| crystal | space group | system | theory | calculated band gap [eV] |
|---|---|---|---|---|
| La8PdTa6TeO32 | P1 | - | r2SCANh | 2.31 |
| W9TeO30 | P21, #4 | - | HSE06 | 2.76 |
| NaSn2I5 | Cmcm, #63 | - | DD-RSH-CAM with spin-orbit coupling | 2.08 |
| CaHgCdF6 | P-6 | - | DD-RSH-CAM with spin-orbit coupling | 6.85 |
| half-Heusler HfPtSn | - | start: r²SCAN | GW (G0W0 from r2SCAN) | 1.17 |
| Cd2Nb2O7 | I-42d | - | HSE06 | 3.57 |
| LiAl5Te8 | P-42m, #111 | - | HSE06 | 1.88 |
| ScPtAs | F-43m, #216 | - | r2SCAN | 0.00 |
| Ag2Te3O8 | P21/c, #14 | - | r2SCAN | 2.18 |
| Na3CuSc2In2S8 | P2/m | - | HSE06 | 2.23 |
| CaGa4(OH)2S4 | P-3m1, #164 | - | HSE06+D3 | 2.74 |
| Rb17Na6InAl8F48 | R3m | - | HSE06 | 6.40 |
| TaW3C3 | Pm-3m | - | r2SCAN | 0.00 |
| Si4O7 | P32, #145 | - | HSE06 | 3.42 |
| NaLi4CuSb2 | Cc | - | HSE06 | 0.52 |
| CdZn2Sn3N6 | C2, #5 | - | HSE06 | 1.00 |